First-principles data

Q: What does PBE0 give for ScIn2GaO6 (space group R3) (+2.4% biaxial strain in the (0001) plane)?
A: The calculated smallest direct gap is 4.295 eV.